NaLi2AlF6 (R-3) / MS-B86bl / average volume per atom: 11.1 Å³ per atom
Al3P2As (P-4m2) / PET-OMat-S+D3(BJ) (machine-learned potential) / average volume per atom: 21.1 Å³ per atom
SrAg2GaSi (C2) / MACE-MPA-0 (machine-learned potential) / average volume per atom: 21.8 Å³ per atom
MgCd2SeTe2 (Imm2) / PBEsol / average volume per atom: 31.5 Å³ per atom
CuAg (I4_1/amd) / HSE12s / average volume per atom: 15.2 Å³ per atom
Lu2TeSeH2 (P-6m2), 2 + 2 superlattice / PET-OMat-S (machine-learned potential) / average volume per atom: 17.0 Å³ per atom
chalcopyrite-type CuPN2, -1.6% biaxial strain in the (110) plane / r2SCAN+D3(BJ) / average volume per atom: 9.3 Å³ per atom
Ti2TaNbGe4As4 (I4mm) / PET-MAD-S 1.6 (machine-learned potential) / average volume per atom: 16.9 Å³ per atom
HfRu2In (Fm-3m) / r2SCAN / average volume per atom: 16.6 Å³ per atom
SrMgS2O8 (R-3) / PBEsol / average volume per atom: 11.7 Å³ per atom
Hf2ZrAgN (P4/mmm) / LDA / average volume per atom: 16.5 Å³ per atom
CuGaSTe (I212121) / vdW-DF3-opt2 / average volume per atom: 22.8 Å³ per atom